Simulation summary

Cu2InAlSeS3 [P1], Ge on Se's site
functional: r2SCAN, against HSE06's band edges
defect's donor level, below the conduction-band bottom: 1.79 eV
defect's acceptor level, above the valence-band top: 1.30 eV
defect's deepest level, from the nearer band edge: 0.57 eV

Hf2RuAl3 [P63/mmc]
functional: DFT-r2SCAN
remark: the magnetic order is undecided
net moment: 0.1 μB/atom

Zn3Ta(1 1 0) surface [No. 221]
functional: DFT-PBEsol
work function: 4.3 eV

Th2Tl [I4/mcm], (111) surface
functional: DFT-PBEsol
surface energy: 1.2 J/m2

VKSi2O6 [No. 15]
functional: r2SCAN+U
net moment: 0.2 μB/atom

Al2IrOs [No. 225]
functional: DFT-r2SCAN
density: 13.52 g/cm³
energy above competing phases: 3 meV/atom
cohesive energy: 6.39 eV/atom
states at Fermi level: 0.40 per eV per atom

VTi7Si8O28 [No. 5]
functional: r2SCAN+U
density: 3.63 g/cm³
energy above competing phases: 15 meV/atom

RuIr5 [Cmmm], (010) surface
functional: DFT-r2SCAN
work function: 5.5 eV